Computed values

| formula | system | method | remark | isotropic component of the nickel-61 hyperfine tensor [MHz] |
|---|---|---|---|---|
| monoclinic hafnium oxide | nickel dopant on a hafnium site, charge -1, spin 1/2, about C1 symmetry, nucleus: Ni with 6 O at 1.86 to 2.22 Å, part of the defect and with the most spin | DD-PBE0 on HSE06 geometries | transition-metal guests' couplings missed their lab check; the ground state is unsure; much of the isotropic part may be the PAW potential's error; the orbital term is left out, and may be large | 47.2 |